Calculations on interstitial Cu near the a-HfO2/a-In3GaZn2O8 interface (in a-In3GaZn2O8, 0.5 Å from interface 2, bonded to 4 O + 1 Zn for q = +3 and 2 O + 1 Zn for q = +1) with HISS (remark: one site in one model; includes a wider rearrangement of the stack; not converged with the cell's size) yield an effective correlation energy U for defect charge q = +2 of 2.09 eV. Calculations on interstitial O near the a-Al2O3/a-SiO2 interface (charge-dependent bonding (+1: 2 Al + 1 O, -2: 3 Al), 4.7 Å within a-Al2O3 from interface 1) with HISS (remark: one site in one model; includes a wider rearrangement of the stack; not converged with the cell's size; its depth differs with its charge; the same calculation in HSE06 missed its lab check) yield an effective correlation energy U for defect charge q = 0 of 2.61 eV. With HSE06, we obtain for interstitial H near the interface of HfO2 on GaAs(110) (5.4 Å into the amorphous HfO2 from interface 1, the upper (110) face of GaAs against HfO2, bonded to 1 O at charge +1, bonded to 2 Hf at charge -1) (remark: one site in one model; the H stays a proton, with its electrons on the stack's own atoms; this method missed its lab check) an effective correlation energy U for defect charge q = 0 of -2.93 eV. Calculations on interstitial O near the a-Al2O3/a-InGaZnO4 interface (1.5 Å into the amorphous InGaZnO4 from interface 2, bonded to 1 In + 2 O at charge +2, bonded to 1 Al + 1 Ga + 1 In + 1 Zn at charge -2) with HSE06 (remark: one site in one model; includes a wider rearrangement of the stack; not converged with the cell's size; its depth differs with its charge; this method missed its lab check) yield an effective correlation energy U for defect charge q = -1 of -0.90 eV. With HSE06, we obtain for V_In near the interface of Al2O3 with cation-terminated In0.5Ga0.5As(001) (3.3 Å into the In0.5Ga0.5As from interface 2, the lower cation-terminated (001) face of In0.5Ga0.5As against Al2O3, at a site bonded to 4 As) (remark: one site in one model; the defect moves or rebonds away from this site; includes a wider rearrangement of the stack; this method missed its lab check) an effective correlation energy U for defect charge q = +1 of 0.95 eV and an effective correlation energy U for defect charge q = 0 of -0.73 eV. Calculations on V_In near the HfO2/In-terminated InAs(001) interface (6.7 Å into the InAs from interface 2, the lower cation-terminated (001) face of InAs against HfO2, at a site bonded to 4 As) with r2SCAN (remark: one site in one model; the defect moves or rebonds away from this site; a broken-symmetry spin state; the same calculation in HSE06 missed its lab check) yield an effective correlation energy U for defect charge q = 0 of -0.12 eV and an effective correlation energy U for defect charge q = -1 of -0.37 eV. With DD-PBE0, we obtain for self-trapped holes (a peroxide at charge +2) in amorphous In-Ga oxide (In:Ga = 1:5) (on atoms within a few Å of an O site at the top of the valence band, originally bonded to Ga at 1.77 Å, Ga at 1.78 Å) (remark: a learned potential made the glass; not checked against measurements, and a related check on crystals missed; a single hole may be bound too weakly; one site in one model) an effective two-electron correlation energy (U_eff) of -0.55 eV. Calculations on a near-interface V_As in a pseudomorphic Al0.25Ga0.75As/GaAs(001) heterostructure (Al0.25Ga0.75As side of interface 1, d = 2.1 Å, NN = 1 Al + 3 Ga) with HISS (remark: one site in one model; not converged with the cell's size; the same calculation in HSE06 missed its lab check) yield an effective correlation energy U for defect charge q = 0 of -0.08 eV, an effective correlation energy U for defect charge q = -1 of 0.55 eV and an effective correlation energy U for defect charge q = -2 of -0.13 eV.